{"compound": "ZrAlSe", "space_group": "P4/nmm", "method": "MVS", "density of states within about 0.2 eV of the Fermi energy [states/eV per atom]": 0.446}
{"compound": "tetragonal InPt₂Mg", "space_group": "I4/mmm, tetragonal", "system": "-1.5% biaxial strain in the (001) plane", "method": "optB88-vdW", "density of states within about 0.2 eV of the Fermi energy [states/eV per atom]": 0.246, "mean Fermi speed [10⁵ m/s]": 10.15, "energy difference ΔE with respect to the unstrained lattice [meV/atom]": 3.965, "average in-plane stress (σ_xx + σ_yy)/2 (tensile > 0) [GPa]": -2.781}
{"compound": "cubic SnCu₆Sb", "space_group": "Fm-3m, cubic", "system": "on the lattice of Rh6SnSb", "method": "DFT (LDA)", "density of states within about 0.2 eV of the Fermi energy [states/eV per atom]": 0.302}
{"compound": "orthorhombic Al₅Cu₃", "space_group": "Pmm2, orthorhombic", "method": "DFT-PBEsol", "density of states within about 0.2 eV of the Fermi energy [states/eV per atom]": 0.337}
{"compound": "trigonal Al₃RhTi₂", "space_group": "P3m1, trigonal", "method": "MS0", "density of states within about 0.2 eV of the Fermi energy [states/eV per atom]": 0.516}
{"compound": "GaAs", "space_group": "P4/nmm", "method": "DFT (LDA)", "density of states within about 0.2 eV of the Fermi energy [states/eV per atom]": 0.279, "mean Fermi speed [10⁵ m/s]": 4.267}
{"compound": "orthorhombic AlTi₂HfC₄", "space_group": "Pmmm, orthorhombic", "method": "DFT-r2SCAN", "density of states within about 0.2 eV of the Fermi energy [states/eV per atom]": 0.345}
{"compound": "tetragonal ZnCaBa", "space_group": "I4mm, tetragonal", "method": "DFT-r2SCAN", "density of states within about 0.2 eV of the Fermi energy [states/eV per atom]": 0.931, "mean Fermi speed [10⁵ m/s]": 3.754, "free-carrier plasma energy averaged over all directions [eV]": 3.469, "ab-plane unscreened plasma frequency [eV]": 3.482, "Drude plasma energy ħω_p along the c axis [eV]": 3.441, "directionally averaged resistivity–mean free path product [10⁻¹⁶ Ω m²]": 17.89}
{"compound": "Ta3Sb", "space_group": "Pm-3n", "method": "AM05", "density of states within about 0.2 eV of the Fermi energy [states/eV per atom]": 0.404}
{"compound": "SnGe", "space_group": "F-43m", "system": "+4.5% biaxial strain in the (001) plane, other dimensions held", "method": "DFT (LDA)", "density of states within about 0.2 eV of the Fermi energy [states/eV per atom]": 0.093, "energy difference ΔE with respect to the unstrained lattice [meV/atom]": 37.91, "average in-plane stress (σ_xx + σ_yy)/2 (tensile > 0) [GPa]": 4.553}
{"compound": "tetragonal La₂CaGeN", "space_group": "P4/mmm, tetragonal", "system": "on the lattice of CaLa2SnN", "method": "HISS", "density of states within about 0.2 eV of the Fermi energy [states/eV per atom]": 0.328}
{"compound": "Ca2CoO3", "space_group": "Immm", "method": "PBEsol+SOC", "density of states within about 0.2 eV of the Fermi energy [states/eV per atom]": 0.568, "largest local spin magnetic moment μ_spin [μB]": 1.249, "max. abs. orbital moment on a single atom [μB]": 0.138}